According to vdW-DF-cx, niobium replacing tungsten in D019 Ir3W (1 out of 6) has a density of states within about 0.4 eV of the Fermi level of 0.523 states/eV per atom.

At the DFT (PBEsol) level, neutral interstitial germanium in tetragonal GaAg2SrGe (space group I4mm) (supercell size: 25 atoms) shows a density of states within about 0.4 eV of the Fermi level of 0.334 states/eV per atom.

At the r2SCAN meta-GGA level, tetragonal Al2Co3Ir2Ti (space group P-4m2) shows a density of states within about 0.4 eV of the Fermi level of 0.430 states/eV per atom, a spin polarisation near the Fermi level of -11.95 % and a largest spin moment on one atom of 2.043 μB.

At the TM level, In substituting for Sn (site 1 of 3) in CaNb6Sn6 (space group P6/mmm) (1 in 12) shows a density of states within about 0.4 eV of the Fermi level of 0.577 states/eV per atom.

According to r2SCAN meta-GGA, lead replacing magnesium in cubic Mg4As3 (space group I-43d) (1 out of 16) has a density of states within about 0.4 eV of the Fermi level of 0.473 states/eV per atom.

According to MS-PBEl, orthorhombic Ru3V3Nb2 (space group Cmmm) has a density of states within about 0.4 eV of the Fermi level of 0.907 states/eV per atom.

At the rMS-RPBEl level, a neutral missing platinum atom in monoclinic PtCa2Ge2 (space group C2/m) (supercell size: 30 atoms) shows a density of states within about 0.4 eV of the Fermi level of 0.418 states/eV per atom.

At the HSE06+D3(BJ) level, monoclinic NbTe2Se (space group Pm) shows a density of states within about 0.4 eV of the Fermi level of 0.309 states/eV per atom.

According to optB88-vdW, As substituting for S (next to 1 Hf and 2 Sn) in Hf2NbSnS8 (space group P2/m) (1 in 16) has a density of states within about 0.4 eV of the Fermi level of 0.235 states/eV per atom.

At the r²SCAN+D3(BJ)-ATM level, a neutral Nb vacancy (site 7 of 7) in Nb13W3 (space group Amm2) (32-atom cell) shows a density of states within about 0.4 eV of the Fermi level of 1.083 states/eV per atom.

At the HSE06 hybrid DFT level, MoAl5 (space group C2/c) shows a density of states within about 0.4 eV of the Fermi level of 0.222 states/eV per atom.

At the rMS-RPBEl level, a neutral Se vacancy (site 3 of 9) in MoV4SSe9 (space group R3m) (45-atom cell) shows a density of states within about 0.4 eV of the Fermi level of 0.220 states/eV per atom, a spin polarisation near the Fermi level of 1.31 %, a net spin moment of the cell of 13.95 μB and a largest spin moment on one atom of 1.804 μB.

At the r2SCAN meta-GGA level, a neutral missing palladium atom (site 3 of 5) in tetragonal Pd12TaY3 (space group P4/mmm) (supercell size: 32 atoms) shows a density of states within about 0.4 eV of the Fermi level of 0.240 states/eV per atom.

According to TASK, NbTi2Si2C5 (space group P3m1) has a density of states within about 0.4 eV of the Fermi level of 0.296 states/eV per atom.

According to DFT (PBEsol), chromium replacing platinum in B20 AlPt (1 out of 32) has a density of states within about 0.4 eV of the Fermi level of 0.196 states/eV per atom, a spin polarisation near the Fermi level of -0.16 %, a net spin moment of the cell of 4.489 μB and a largest spin moment on one atom of 3.306 μB.

At the BEEF-vdW level, a neutral C vacancy in Zr5C2N3 (space group I4/mmm) (50-atom cell) shows a density of states within about 0.4 eV of the Fermi level of 0.272 states/eV per atom.